Computed values

Q: What does LAK on r²SCAN geometries give for a Zn atom (bonded to 3 O; 3.79 Å from the defect) at an O vacancy holding one H (charge -1; as H on metal; the missing O was bonded to 1 In, 1 Ga and 1 Zn; nearest metals In at 1.7 Å, Zn at 1.8 Å, Ga at 2.3 Å, In at 3.7 Å and In at 4.2 Å) in amorphous InGaZnO4 of low density (4.75 g/cm³) (remark: such values missed their lab check; a learned potential made the glass; metals trap two of the electrons, and in HSE06 such forms are almost never as stable as charge +1)?
A: The ⁶⁷Zn quadrupole coupling constant (C_Q) is -50.7 MHz.